Computed values

CdIn2O4 (space group I41/amd), V substituting for In, 1 in 8 by r²SCAN (remark: doubtful: the moment doesn't fit the electron count, so bands are partly filled on this k-mesh) => net spin moment of the cell 1.889 μB, largest spin moment on one atom 1.571 μB
Tl2HgSiTe4 (space group I-42m), neutral Hg vacancy, 32-atom cell by r²SCAN (remark: doubtful: the moment doesn't fit the electron count, so bands are partly filled on this k-mesh) => net spin moment of the cell 1.177 μB, largest spin moment on one atom 0.119 μB
calcium difluoride (CaF2) (space group P-62m, No. 189), V(F)⁰ (11-fold site), 54-atom host supercell by r²SCAN => net spin moment of the cell 1 μB, largest spin moment on one atom 0.032 μB
RbCaBrI2 (space group P2_1/m, No. 11), Se(Br), on 1 of 6 sublattice sites by r2SCAN+D3(BJ)-ATM => net spin moment of the cell 1 μB
B3 magnesium telluride, Ga(Mg), on 1 of 16 sublattice sites by SCAN+rVV10 => net spin moment of the cell 1 μB, largest spin moment on one atom 0.266 μB
In2SeS (space group P6_3mc, No. 186), V(In)⁰ (site 2 of 4), 48-atom host supercell by r²SCAN (remark: doubtful) => net spin moment of the cell 1 μB, largest spin moment on one atom 0.237 μB
MgLa2MnO6 (space group R-3), Ca substituting for Mg, 1 in 4 by r2SCAN+rVV10 => net spin moment of the cell 12 μB, largest spin moment on one atom 2.583 μB
MnSe (space group P4/nmm), In substituting for Mn, 1 in 16 by HSEsol => net spin moment of the cell 5.5 μB, largest spin moment on one atom 4.323 μB
hexagonal perovskite barium nickel trioxide, Sc(Ba), on 1 of 6 sublattice sites by GGA-PBEsol => net spin moment of the cell 1 μB, largest spin moment on one atom 0.685 μB
FeSi-type ruthenium monosilicide, Se(Ru), on 1 of 16 sublattice sites by GGA-PBEsol (remark: doubtful: the moment doesn't fit the electron count, so bands are partly filled on this k-mesh) => net spin moment of the cell 1.094 μB, largest spin moment on one atom 0.098 μB
Li2InAlSe4 (space group I-42m, No. 121), Pb(In), on 1 of 4 sublattice sites by optB86b-vdW (remark: doubtful) => net spin moment of the cell 0.022 μB, largest spin moment on one atom 0.003 μB
Zr2MoCu (space group Fm-3m, No. 225), vanadium incorporated on the Mo sublattice, on 1 of 8 sublattice sites by r²SCAN (remark: doubtful) => net spin moment of the cell 2.461 μB
CdSnGe2O7 (space group Imma, No. 74), Ag(Cd), on 1 of 4 sublattice sites by r²SCAN => net spin moment of the cell 1 μB, largest spin moment on one atom 0.441 μB
stannite-type Cu2HgGeS4, Mn(Cu), on 1 of 8 sublattice sites by TM (remark: doubtful: the moment doesn't fit the electron count, so bands are partly filled on this k-mesh) => net spin moment of the cell 4.585 μB, largest spin moment on one atom 4.155 μB
hexagonal trilithium antimonide (space group P6_3/mmc, No. 194), Hg(Li) (9-fold site), with 4.17% mercury by GGA-PBEsol (remark: doubtful) => net spin moment of the cell 0.177 μB, largest spin moment on one atom 0.024 μB
Sr3SeTe2 (space group C2/m, No. 12), P(Se), on 1 of 5 sublattice sites by GGA-PBEsol (remark: doubtful) => net spin moment of the cell 0.250 μB, largest spin moment on one atom 0.060 μB